DFT results

Task: estimate the DFT-r2SCAN result for the BaSiO3 (1 1 0) surface (space group C2/c, No. 15) (outermost layer half a plane of Ba, subsurface O, O, Ba and Si).
Answer: energy of filled surface states above the top of the valence band 0.83 eV, depth of empty surface states below the conduction band minimum 0.64 eV and isotropic surface stress f (tensile positive) -0.2 N/m